| formula | space group | system | theory | formation energy [eV] |
|---|---|---|---|---|
| monoclinic Mn5O8 | C2/m | neutral missing Mn atom, in the manganese-rich limit | r2SCAN+U | 5.46 |
| kesterite-type Cu2MgSnSe4 | - | neutral missing Se atom, in the selenium-rich limit | r2SCAN | 2.08 |
| orthorhombic Pb2PtO4 | Pbam | neutral missing O atom, in the oxygen-rich limit | r2SCAN+rVV10 | 2.73 |
| CdZn3Se4 | P-43m | neutral Zn vacancy, Zn-rich | r2SCAN | 3.74 |
| Cu2CdSnTe2S2 | C2 | neutral Cu vacancy, Cu-rich | r2SCAN+rVV10 | 0.38 |
| cubic MgPt2 | Fd-3m | neutral missing Pt atom, in the platinum-rich limit | r2SCAN | 1.72 |
| tetragonal ScAgIn2 | P4/mmm | neutral missing In atom, in the indium-rich limit | r2SCAN | 1.60 |
| tetragonal CaNiIrSi2 | I-4m2 | neutral missing Ca atom, in the calcium-rich limit | r2SCAN | 3.31 |
| AuTeSe | P2/c | neutral Te vacancy, Te-rich | r2SCAN+rVV10 | 1.13 |
| monoclinic HfS3 | P2_1/m | neutral missing S atom, in the sulfur-rich limit | HSE06+D3 | 0.75 |
| monoclinic Pd13Ga5 | C2/m | neutral missing Pd atom, in the palladium-rich limit | r2SCAN | 1.03 |
| rhombohedral GaSiTe | R-3m | neutral missing Ga atom, in the gallium-rich limit | r2SCAN+rVV10 | 2.00 |
| orthorhombic Ca2Au5Zn5 | Pmmm | neutral missing Ca atom, in the calcium-rich limit | r2SCAN | 2.91 |
| orthorhombic BiMoO4 | Cmcm | neutral missing Bi atom, in the bismuth-rich limit | r2SCAN | 1.90 |
| orthorhombic Y2PdGa | Pmma | neutral missing Ga atom, in the gallium-rich limit | r2SCAN | 2.10 |
| monoclinic HgCd2Te3 | Cc | neutral missing Cd atom, in the cadmium-rich limit | r2SCAN+rVV10 | 2.31 |
| orthorhombic Ca2Pt2Si | Fdd2 | neutral missing Ca atom, in the calcium-rich limit | r2SCAN | 2.24 |
| delafossite CuCoO2 | R-3m | neutral O vacancy, O-rich | r2SCAN | 4.17 |
| Sr2ScGaO5 | Ima2 | neutral O vacancy, O-rich | r2SCAN | 4.58 |
| cubic HgCr2O4 | Fd-3m | neutral missing Cr atom, in the chromium-rich limit | r2SCAN | 5.64 |
| tetragonal Ba4Zr3O10 | I4/mmm | neutral missing Zr atom, in the zirconium-rich limit | r2SCAN | 15.66 |
| hexagonal Zr3SiC2 | P6_3/mmc | neutral missing Si atom, in the silicon-rich limit | r2SCAN | 1.65 |
| Fe2CoPt5 | P4/mmm | neutral Fe vacancy, Fe-rich | r2SCAN | 1.56 |
| hexagonal SrCo2Al9 | P6/mmm | neutral missing Co atom, in the cobalt-rich limit | r2SCAN | 2.24 |
| IrS4 | C2/m | neutral Ir vacancy, Ir-rich | r2SCAN | 2.99 |
| hexagonal Tb3Pt2In3 | P-62m | neutral missing In atom, in the indium-rich limit | r2SCAN | 1.75 |
| LiCrTi2N4 | Imma | neutral N vacancy, N-rich | r2SCAN | 0.93 |
| tetragonal ordered Hf0.875Zr0.125O2 | I-4m2 | neutral missing O atom, in the oxygen-rich limit | r2SCAN | 6.36 |
| rhombohedral Ag2ZrTeO6 | R-3 | neutral missing O atom, in the oxygen-rich limit | HSE06 | 2.49 |
| monoclinic MgIrO4 | P2/c | neutral missing O atom, in the oxygen-rich limit | PBEsol | 2.45 |
| hexagonal HoOs2 | P6_3/mmc | neutral missing Os atom, in the osmium-rich limit | r2SCAN | 1.94 |
| stibnite Sb2S3 | - | neutral missing S atom, in the sulfur-rich limit | r2SCAN+rVV10 | 1.72 |